Computed values

According to PET-OMat-S (machine-learned potential), In4PSb3 (P3m1) has a formation energy of -0.10 eV atom⁻¹. According to PBEsol, fluorite-type CoSi2 (Fm-3m) (+1% biaxial strain in the (001) plane) has a D_calc of 5.018 g/cm^3, a mean nearest-neighbor separation of 2.313 Å, a shortest Co nearest-neighbour distance of 2.313 Å, a longest Co–neighbour distance in the first coordination sphere of 2.313 Å and an out-of-plane strain normal to (001) of -1.148 %. In experiments on unstrained CoSi2 (cubic, Fm-3m), the density is 4.94 g/cm³ (theoretical density). At the r2SCAN level, TiNiAl2 (#139) (+3% axial strain in the [001] direction) shows an electronic DOS in a window of about ±0.2 eV centered on the Fermi energy of 0.523 states/eV per atom, an average Fermi velocity of 3.457 10⁵ m/s, a spin polarization near EF of 26.54 % and a max. atomic spin moment ms of 1.137 Bohr magnetons. At the PBE level, FeMoPBi (#156) shows a DOS at the Fermi level of 0.993 states/eV per atom, an average Fermi velocity of 2.268 10⁵ m/s, a spin polarization near EF of -49.54 % and a max. atomic spin moment ms of 1.272 Bohr magnetons. At the LDA level, LaNdO3 (#156) (-0.8% isotropic strain within the (0001) plane) shows a net spin moment of 0.60 μ_B/atom. According to HSE06, SnPtTe4 (#164) has a calculated E_gap of 0.00 eV. At the PBEsol level, PtPdGe2 (P21/m) shows a formation energy of -0.53 eV atom⁻¹. According to LAK, AlB7P8 (#44) has an electron effective mass of 0.32 m0. At the PBEsol level, Mg2SSe (#115) shows a V/N of 24.3 Å3/atom. According to PBE, rock-salt TiC (Fm-3m) has a DOS at the Fermi level of 0.153 states/eV per atom and an average Fermi velocity of 5.721 10⁵ m/s. At the PBEsol level, lanthanum zirconate pyrochlore shows an electron effective mass of 0.97 m0. According to PET-OMat-S (machine-learned potential), ReMoO6 (#10) has a V/N of 15.2 Å3/atom. At the PBEsol level, Ag2SrSnS4 (#12) shows a formation energy of -0.67 eV atom⁻¹. At the HSE06@PBE level, SnGeSi4N8 (#6) shows a calculated E_gap of 4.03 eV. According to PBE, Tb5Fe2Si (#140) has a formation energy of -0.19 eV atom⁻¹. According to LDA, TiVO4 (I-4m2) (+3.6% biaxial strain in the (001) plane) has a V/N of 10.8 Å3/atom. At the HSE06@PBE level, K2CdSe2O6 (R-3m) (+1% biaxial strain in the (0001) plane, other dimensions held) shows a calculated lowest direct band-gap energy E_dir of 5.194 eV. At the PBEsol level, Co (Fm-3m) (remark: doubtful) shows a compression modulus of 237 GPa. As measured, Co (Fm-3m) has a bulk modulus of 187 GPa (fcc). At the SevenNet-0 (machine-learned potential) level, Ga5Al2PAs6 (#160) shows a G_Hill of 29.17 GPa, a polycrystalline Young's modulus (Hill) of 75.99 GPa, an elastic stiffness coefficient c11 of 107.2 GPa, an elastic stiffness coefficient c12 of 45.20 GPa, an elastic stiffness coefficient c13 of 40.71 GPa and an elastic stiffness coefficient c33 of 110.1 GPa. At the r2SCAN+D3(BJ) level, SbGaSe2Te (#12) (+2% isotropic strain within the (100) plane) shows a V/N of 26.6 Å3/atom. According to PBEsol, Pt2SiO4 (Fd-3m) (on the lattice of Ni2SiO4) has an electronic DOS in a window of about ±0.4 eV centered on the Fermi energy of 0.696 states/eV per atom. According to r2SCAN, a 2D form of ZrPtSe3Te (remark: doubtful) has a WF of 4.59 eV. At the PBE level, TaW2 (Fmmm) (-2.4% biaxial strain in the (001) plane) shows a lowest ω_opt(Γ) (< 0 if imaginary) of 108.9 cm-1. At the rSCAN level, SnCSi6 (#111) (+2.25% axial strain in the [001] direction) shows a calculated E_gap of 0.00 eV.